First-principles data

| Compound | System | Method | Remark | Result |
|---|---|---|---|---|
| (-111) surface of monoclinic HfO2, originally clean, then Cl-substituted (O replaced by 2 Cl, 0.8 per nm²) | recoil ejection of HfCl2 from the surface, outward-normal kick to the whole HfCl2 group incl. shared ligands, 5 Hf-O and 3 Cl-Hf bonds to the surface, Hf 1.77 Å below the highest atom, 1.31 nm² cell, 0 K | PBEsol on r2SCAN geometries | not checked against measurements | frozen-atom removal energy (to take neutral HfCl2 far away with every atom frozen) 19.29 eV |
| initially bare β-Si3N4(10-10), then modified (added HF: 0.8 per nm²) | recoil ejection of H from the surface, outward normal impulse on the hydrogen atom, bound to 1 surface nitrogen atom and recessed 1.33 Å from the highest atom, 1.32 nm² simulation cell at 0 K | DFT-r2SCAN | not checked against measurements | frozen-atom removal energy (to take neutral H far away with every atom frozen) 4.23 eV |